First-principles data

[ωB97X-D3(BJ)] insertion reaction AlH(CH3)2 + SiHCl → Al(SiH2Cl)(CH3)2 in the gas phase: Hirshfeld partial charge on Al in the reaction product = 0.51 e, Hirshfeld partial charge on Si in the reaction product = 0.15 e